Calculations on Ba5In2Sb (space group I4/mcm, tetragonal) with r2SCAN yield a resistivity times mean free path along worst axis of 125 ×10⁻¹⁶ Ω m² and a spin polarisation of current of 10 %. Calculations on K3Mg2CoF9 (space group P-3m1, trigonal) with HSE06 yield a sizes of the largest moments within atomic spheres (Co) of 2.66 μB. Calculations on Mn2IrPt9 (space group P4/mmm, tetragonal) with r2SCAN (remark: metallic, and in good metals electrons carry most of the heat) yield a bulk over shear modulus of 2.67, a longitudinal sound speed of 4.39 km/s, a transverse sound speed of 2.20 km/s, a mean sound speed of 2.46 km/s, a Debye temperature of 297 K and a minimum lattice thermal conductivity of 0.80 W/(m K). With r2SCAN, we obtain for Pd3PtIn2 (space group Cmmm, orthorhombic) a states at the Fermi level per eV per atom of its element (Pd 4d) of 0.22, a states at the Fermi level per eV per atom of its element (Pt 5d) of 0.40, a states at the Fermi level per eV per atom of its element (In 5s) of 0.096 and a states at the Fermi level per eV per atom of its element (In 5p) of 0.20. With r2SCAN, we obtain for the 193Ir Mössbauer effect in SrZrTiIr2 (space group I-4m2, tetragonal) an isomer shift against Ir metal (Ir) of 2.76 mm/s. With r2SCAN, we obtain for Gd5As2O10I (space group C2/m, monoclinic) a mean Bader basin volume (Gd) of 15.0 Å³, a mean Bader basin volume (As) of 14.3 Å³, a mean Bader basin volume (O) of 14.0 Å³ and a mean Bader basin volume (I) of 35.8 Å³. With r2SCAN, we obtain for Zn4BeS5 (space group I-4m2, tetragonal) an electron mass (in the ab plane) of 0.24 m_e and an electron mass (along c) of 0.28 m_e. Calculations on CrNi9Zn2 (space group P4/mmm) with r2SCAN yield a states at the Fermi level of 0.70 per eV per atom. Calculations on PbCrF4 (space group I4/mcm) with r²SCAN+U yield a sizes of spin moments (with spin-orbit coupling, Cr) of 3.06 μB and a net spin moment (with spin-orbit coupling) of 4.00 μB per formula unit. Calculations on Rb2KYF6 (space group P21/c) with r2SCAN yield a bulk over shear modulus of 2.62, a longitudinal sound speed of 3.86 km/s, a transverse sound speed of 1.94 km/s, a mean sound speed of 2.18 km/s, a Debye temperature of 240 K and a minimum lattice thermal conductivity of 0.59 W/(m K). With r²SCAN+rVV10, we obtain for the 119Sn Mössbauer effect in SnGe2Te2Se (space group Cmc21, orthorhombic) an isomer shift against CaSnO3 or SnO2 (Sn) of 3.31 mm/s, a quadrupole splitting (Sn) of 1.07 mm/s, a field gradient Vzz (Sn) of -11.5 ×10²¹ V/m² and a field gradient's asymmetry (Sn) of 0.90. With r²SCAN+rVV10, we obtain for BaAg2NpBr8 (space group P-1, triclinic) a sizes of spin moments (with spin-orbit coupling, Np) of 2.82 μB and a net spin moment (with spin-orbit coupling) of 2.88 μB per formula unit. Calculations on Ir3Zn2 (space group R-3m, rhombohedral) with r2SCAN yield an interband ε2 (0.5 eV) of 31, an interband ε2 (0.75 eV) of 28, an interband ε2 (1 eV) of 61, an interband ε2 (1.25 eV) of 61, an interband ε2 (1.5 eV) of 51 and an interband ε2 (2 eV) of 27. Calculations on BeAlF5 (space group C2/c, monoclinic) with r2SCAN yield a calculated least direct gap of 9.26 eV. Calculations on NaLi2PdCl6 (space group P1) with r2SCAN yield a mean electron mass of 6.70 electron masses. With r2SCAN, we obtain for A15 molybdenum an elastic constant (C11) of 510 GPa, an elastic constant (C12) of 146 GPa and an elastic constant (C44) of 69.9 GPa.